DFT results

Calculations on rhodium (P6_3/mmc) (+2% biaxial strain in (0001), no Poisson relaxation) with r2SCAN yield a mean distance to the nearest neighbour of 2.707 Å, a shortest distance from Rh to its first shell of neighbours of 2.707 Å and a longest distance from Rh to its first shell of neighbours of 2.742 Å.
Calculations on TiWAl (Cmcm) (on the lattice of VWAl) with r2SCAN yield a mean distance to the nearest neighbour of 2.634 Å and a mean distance from the Ti site to its 8 nearest neighbours of 2.674 Å.